According to transition-state theory on rev-vdW-DF2//r²SCAN+rVV10, the reaction O-H* + MoCl5 → O-MoCl4* + HCl at a full inhibitor layer of ethanol (bound by EtOH + OH* → C2H5O* + H2O; 3.4 per nm²), less one molecule per cell, on amorphous SiO₂ with 4.1 OH/nm² (surface cell area 1.45 nm², p = 10 Pa) (remark: not checked against measurements; from a constrained structure, not a true saddle; one patch of a glass that a learned potential made; the slab has a lower form; with estimated vibrations) has a k_B T² d ln k/dT for the reaction from the adsorbed state at 400 °C of 0.69 eV, a log10 of the forward rate constant from the adsorbed state (s⁻¹) at 400 °C of 8.0 and a log10 of the reaction probability at 400 °C of -3.0.

At the transition-state theory on rev-vdW-DF2//r²SCAN+rVV10 level, the reaction N-H* + SiH3Me → N-SiH2Me* + H2 (SiH3Me = methylsilane) on amorphous Si₃N₄ film surface with NH₂ and NH site densities of 4.3 and 4.3 nm⁻², respectively (surface cell area 1.16 nm², p = 10 Pa) (remark: this method missed its lab check on sticking probabilities; its edge-sharing tetrahedra may be unusually reactive; one patch of a glass that a learned potential made; the slab has a lower form) shows a k_B T² d ln k/dT for the reaction from the adsorbed state at 250 °C of 1.27 eV, a log10 of the forward rate constant from the adsorbed state (s⁻¹) at 250 °C of -1.7, a log10 k_r (reverse reaction, k_r in s⁻¹) at 250 °C of -8.4 and a log10 of the reaction probability at 250 °C of -15.0.

At the transition-state theory on rev-vdW-DF2//r²SCAN+rVV10 level, the reaction OH* + OctSH → C8H17S* + H2O (OctSH = 1-octanethiol) on amorphous Al₂O₃ with 7.2 OH/nm² (surface cell area 2.22 nm², p = 10 Pa) (remark: this method missed its lab check on sticking probabilities; a lower path may exist; one patch of a glass that a learned potential made; the slab has a lower form) shows a k_B T² d ln k/dT for the reaction from the adsorbed state at 250 °C of 1.01 eV, a log10 of the forward rate constant from the adsorbed state (s⁻¹) at 250 °C of 2.4, a log10 k_r (reverse reaction, k_r in s⁻¹) at 250 °C of 12.1 and a log10 of the reaction probability at 250 °C of -7.0.

At the transition-state theory on optB88-vdW//r²SCAN+rVV10 level, the reaction MoCl5 → MoCl4* + Cl* at a full inhibitor layer of p-toluidine (bound by toluidine → C7H8N* + ½ H2; 2.0 per nm²) on clean tungsten (110) surface (surface cell area 1.48 nm², p = 10 Pa) (remark: not checked against measurements; each molecule is taken to wait as the bound ion; the adsorbed precursor is ionized, so this holds only at about one per cell; the inhibitors move aside, over an unknown barrier; with estimated vibrations) shows a k_B T² d ln k/dT for the reaction from the adsorbed state at 400 °C of 3.07 eV, a log10 of the forward rate constant from the adsorbed state (s⁻¹) at 400 °C of -11.6 and a log10 of the forward rate per site in s⁻¹ at 400 °C, ignoring the reverse reaction of -11.6.

According to transition-state theory on HSE06-D3(BJ)//r²SCAN+rVV10, the reaction MoCl5 → MoCl4* + Cl* at a full inhibitor layer of acetic acid (bound by AcOH + OH* → C2H3O2* + H2O; 4.5 per nm²) on hydroxylated monoclinic ZrO₂(-111) facet bearing 4.5 bridging OH groups per square nanometer (surface cell area 1.33 nm², p = 10 Pa) (remark: not checked against measurements; a higher saddle may lie on the way; an unconfirmed saddle; other bonds change too; with estimated vibrations) has a k_B T² d ln k/dT for the reaction from the adsorbed state at 400 °C of 0.98 eV, a log10 of the forward rate constant from the adsorbed state (s⁻¹) at 400 °C of 3.3 and a log10 of the forward rate per site in s⁻¹ at 400 °C, ignoring the reverse reaction of -3.6.

According to transition-state theory on rev-vdW-DF2//r²SCAN+rVV10, the reaction [C6H5N]H* + Hf(NMe2)4 → [C6H5N]Hf(NMe2)3* + HNMe2 (Hf(NMe2)4 = tetrakis(dimethylamido)hafnium) at a full inhibitor layer of aniline (bound by aniline + OH* → C6H6N* + H2O; 4.2 per nm²) on amorphous HfO2 with 6.7 OH per nm² (1.19 nm² cell, gas at 10 Pa) (remark: not checked against measurements; a higher saddle may lie on the way; an unconfirmed saddle; one patch of a glass that a learned potential made; with estimated vibrations) has a k_B T² d ln k/dT for the reaction from the adsorbed state at 250 °C of 1.77 eV, a log10 of the forward rate constant from the adsorbed state (s⁻¹) at 250 °C of -8.0 and a log10 of the reaction probability at 250 °C of -22.1.

According to transition-state theory on r²SCAN+rVV10, the reaction Ru(EtCp)2 → C14H17Ru* + H* (by C-H scission, on the surface's metal atoms; Ru(EtCp)2 = bis(ethylcyclopentadienyl)ruthenium) on pristine (100) surface of TiN (surface cell area 1.16 nm², p = 10 Pa) (remark: this method missed its lab check on sticking probabilities; crowded by its periodic images; its electronic state is in doubt) has a k_B T² d ln k/dT for the reaction from the adsorbed state at 250 °C of 1.24 eV, a log10 A (s⁻¹), reaction from the adsorbed state, 250 °C of 13.2 and a log10 of the forward rate constant from the adsorbed state (s⁻¹) at 250 °C of 1.2.

According to transition-state theory on r²SCAN+rVV10, the reaction MoCl5 → MoCl4* + Cl* at a full inhibitor layer of 3-hexyne (bound by hexyne → C6H9* + ½ H2; 3.2 per nm²), less one molecule per cell, on clean ruthenium (0001) surface (surface cell area 1.57 nm², p = 10 Pa) (remark: not checked against measurements; an unconfirmed saddle; with estimated vibrations) has a k_B T² d ln k/dT for the reaction from the adsorbed state at 400 °C of 0.59 eV, a log10 A (s⁻¹), reaction from the adsorbed state, 400 °C of 13.2, a log10 of the forward rate constant from the adsorbed state (s⁻¹) at 400 °C of 8.8, a log10 k_r (reverse reaction, k_r in s⁻¹) at 400 °C of 0.1 and a log10 of the reaction probability at 400 °C of 0.0.

At the transition-state theory on rev-vdW-DF2//r²SCAN+rVV10 level, the reaction Hhfac → C5HF6O2* + H* (by C-H scission; Hhfac = hexafluoroacetylacetone (enol)) on clean molybdenum (110) surface (surface cell area 1.12 nm², p = 10 Pa) (remark: this method missed its lab check on sticking probabilities) shows a k_B T² d ln k/dT for the reaction from the adsorbed state at 250 °C of 0.50 eV, a log10 of the forward rate constant from the adsorbed state (s⁻¹) at 250 °C of 8.7, a log10 k_r (reverse reaction, k_r in s⁻¹) at 250 °C of 4.5 and a log10 of the reaction probability at 250 °C of 0.0.

At the transition-state theory on r²SCAN+rVV10 level, the reaction FC6H4NH2 → C6H5FN* + H* (by N-H scission) on clean copper (111) surface (surface cell area 0.88 nm², p = 10 Pa) (remark: this method missed its lab check on sticking probabilities) shows a k_B T² d ln k/dT for the reaction from the adsorbed state at 250 °C of 1.24 eV, a log10 A (s⁻¹), reaction from the adsorbed state, 250 °C of 13.1, a log10 of the forward rate constant from the adsorbed state (s⁻¹) at 250 °C of 1.2, a log10 k_r (reverse reaction, k_r in s⁻¹) at 250 °C of 3.8 and a log10 of the reaction probability at 250 °C of -5.9.

According to transition-state theory on HSE06-D3(BJ)//r²SCAN+rVV10, the reaction [C4H9O3P]H* + Hf(NMe2)4 → [C4H9O3P]Hf(NMe2)3* + HNMe2 (Hf(NMe2)4 = tetrakis(dimethylamido)hafnium) at a full inhibitor layer of butylphosphonic acid (bound by BuPO3H2 + H* → PC4H10O3* + H2; 5.1 per nm²), less one molecule per cell, on silicon (100) surface, 2×1 dimer reconstruction, with one hydrogen atom on each dimer atom (surface cell area 1.18 nm², p = 10 Pa) (remark: not checked against measurements; with estimated vibrations) has a k_B T² d ln k/dT for the reaction from the adsorbed state at 250 °C of 1.50 eV, a log10 of the forward rate constant from the adsorbed state (s⁻¹) at 250 °C of -5.2, a log10 k_r (reverse reaction, k_r in s⁻¹) at 250 °C of 5.4 and a log10 of the reaction probability at 250 °C of -18.7.

At the transition-state theory on rev-vdW-DF2//r²SCAN+rVV10 level, the reaction N-H* + HfCp(NMe2)3 → N-Hf(C5H5)(NMe2)2* + HNMe2 (HfCp(NMe2)3 = (cyclopentadienyl)tris(dimethylamido)hafnium) on AlN(0001) with three NH₂ and one NH₃ per four surface Al atoms (surface cell area 1.00 nm², p = 10 Pa) (remark: this method missed its lab check on sticking probabilities; an upper limit; the polar slab has an unscreened field; the product isn't quite the equation's) shows a k_B T² d ln k/dT for the reaction from the adsorbed state at 250 °C of 2.08 eV, a log10 of the forward rate constant from the adsorbed state (s⁻¹) at 250 °C of -9.1 and a log10 of the reaction probability at 250 °C of -22.9.

According to transition-state theory on r²SCAN+rVV10, the reaction O-H* + Ru(C6H6)(chd) → O-Ru(C6H6)(chd·H)* (Ru(C6H6)(chd) = (benzene)(1,3-cyclohexadiene)ruthenium) on amorphous MoO3 with 4.1 OH per nm² (a model of molybdenum's native oxide) (1.46 nm² cell, gas at 10 Pa) (remark: this method missed its lab check on sticking probabilities; a lower path may exist; from a constrained structure, not a true saddle; its electronic state is in doubt; one patch of a glass that a learned potential made; with estimated vibrations) has a k_B T² d ln k/dT for the reaction from the adsorbed state at 250 °C of 1.60 eV, a log10 A (s⁻¹), reaction from the adsorbed state, 250 °C of 12.5, a log10 of the forward rate constant from the adsorbed state (s⁻¹) at 250 °C of -2.9, a log10 k_r (reverse reaction, k_r in s⁻¹) at 250 °C of -1.6 and a log10 of the forward rate per site in s⁻¹ at 250 °C, ignoring the reverse reaction of -2.9.

At the transition-state theory on HSE06-D3(BJ)//r²SCAN+rVV10 level, the reaction C4H9S* + H2O → BuSH + OH* at a full inhibitor layer of butanethiol (bound by BuSH + OH* → C4H9S* + H2O; 5.6 per nm²) on Cu₂O(100) with 5.6 bridging OH/nm² (model of native copper oxide) (surface cell area 1.43 nm², p = 10 Pa) (remark: r2SCAN+rVV10 missed its lab check on layers' densities and losses) shows a k_B T² d ln k/dT for the reaction from the adsorbed state at 250 °C of 2.14 eV, a log10 of the forward rate constant from the adsorbed state (s⁻¹) at 250 °C of -10.9 and a log10 of the reaction probability at 250 °C of -23.8.

According to transition-state theory on optB88-vdW//r²SCAN+rVV10, the reaction Ru(tmm)(CO)3 → Ru(tmm)(CO)2* + CO* (Ru(tmm)(CO)3 = tricarbonyl(trimethylenemethane)ruthenium) at a full inhibitor layer of acetylacetone (enol) (bound by Hacac → C5H7O2* + ½ H2; 2.7 per nm²) on clean cobalt (0001) surface (surface cell area 1.47 nm², p = 10 Pa) (remark: not checked against measurements; from a constrained structure, not a true saddle; the inhibitors move aside, over an unknown barrier; with estimated vibrations) has a k_B T² d ln k/dT for the reaction from the adsorbed state at 250 °C of 1.34 eV, a log10 of the forward rate constant from the adsorbed state (s⁻¹) at 250 °C of -0.4, a log10 k_r (reverse reaction, k_r in s⁻¹) at 250 °C of 3.6 and a log10 of the forward rate per site in s⁻¹ at 250 °C, ignoring the reverse reaction of -8.8.